Simulation summary

formula; system; method; remark; gain of s electrons in the atom's sphere (relative to the same atom without the defect)
amorphous InGaZnO4 generated with a cooling rate of 270 K/ps; "In atom (with a share of the trapped electrons; neighbours O at 2.16, 2.19 and 2.19 Å; nearest metal In at 2.85 Å; 2.6 Å from the defect) at interstitial H (charge -1; as a hydroxyl; nearest metals Ga at 2.2 Å, In at 2.6 Å, In at 2.6 Å, Zn at 2.9 Å and In at 3.4 Å)"; r2SCAN; "a learned potential made the glass; it may ionize in a larger cell; metals trap two of the electrons, and in HSE06 such forms are almost never as stable as charge +1"; 0.26